At the DFT-PBEsol level, the (100) surface plane of ThCo2Si2 in #139 (8.0 Å thick film) shows an electron work function of 4.1 eV. At the DFT-PBE level, the (100) surface plane of CuBiOTe in #129 (6.1 Å thick film) (remark: doubtful) shows an electron work function of 3.6 eV. According to DFT-PBE, the (11-20) surface plane of WMo2 in #164 (9.0 Å thick film) has an electron work function of 4.7 eV. According to rVV10, a two-dimensional structure of MoReS3Se in #6 (number of layers: 3) (remark: doubtful) has an electron work function of 4.4 eV. According to DFT-PBEsol, the (10-10) surface plane of hexagonal ReB2 (7.5 Å thick film) has an electron work function of 5.0 eV. At the DFT (LDA) level, a (0001)-cut slab of Ag2In3 (≈12 Å thick, In → Al substitution at the outermost In sites) shows an electron work function of 4.5 eV. At the PBE+D3 level, a neutral antimony-on-tellurium antisite defect (Sb_{Te}) (site 4 of 6) in a sheet of BiSb3Te6 (20-atom simulation cell) shows an electron work function of 4.9 eV. At the DFT (LDA) level, the (100) surface plane of CoPtGeSi in #4 (9.5 Å thick film) shows an electron work function of 4.8 eV.